Computed values

Ba3Ag7In2 (R-3m) was studied in LDA (remark: doubtful: it includes the strain energy of another functional's geometry), where its enthalpy of formation equals -0.23 eV atom⁻¹. Pd2AuIn2 (P4/mbm) was studied in MACE-MPA-0 (machine-learned potential), where its enthalpy of formation equals -0.38 eV atom⁻¹. Within HSE06, Ta7Mo (R-3m) (remark: doubtful: it includes the strain energy of another functional's geometry) is found to have an enthalpy of formation of -0.05 eV atom⁻¹. SrMg4 (I4/m) was studied in rev-vdW-DF2 (remark: doubtful: it includes the strain energy of another functional's geometry), where its enthalpy of formation equals -0.04 eV atom⁻¹. Within r2SCAN-L, ZrTaW4 (P63mc) is found to have an enthalpy of formation of -0.02 eV atom⁻¹. Within HSE06, NaLaTl2I6 (R3) is found to have an enthalpy of formation of -1.35 eV atom⁻¹. Ga3NPSb (P3m1) was studied in PBEsol, where its enthalpy of formation equals -0.01 eV atom⁻¹. BaSrNi2Zn2Ge4 (C222) was studied in LDA, where its enthalpy of formation equals -0.45 eV atom⁻¹. Within SG4, K6Na6BiSb3 (Cm) (remark: doubtful: it includes the strain energy of another functional's geometry) is found to have an enthalpy of formation of -0.36 eV atom⁻¹. Sc3SbTe2 (C2/c) was studied in r2SCAN, where its enthalpy of formation equals -1.26 eV atom⁻¹. Mg2Zn2CdO5 (Imm2) was studied in r2SCAN, where its enthalpy of formation equals -2.05 eV atom⁻¹. Within PET-OMat-S (machine-learned potential), Nb4Co2Ag (Cmmm) is found to have an enthalpy of formation of 0.09 eV atom⁻¹. Within MACE-MPA-0 (machine-learned potential), HfAuN (I4/mmm) is found to have an enthalpy of formation of -1.16 eV atom⁻¹. PtRh5Al6 (Cmmm) was studied in PBEsol, where its enthalpy of formation equals -1.06 eV atom⁻¹. Within r2SCAN, Cd6SSe2Te3 (Cm) is found to have an enthalpy of formation of -0.65 eV atom⁻¹. A sheet of Zr4SnSe10 (C2/m) (1 layer) was studied in BEEF-vdW (remark: doubtful: it includes the strain energy of another functional's geometry), where its enthalpy of formation equals -1.06 eV atom⁻¹.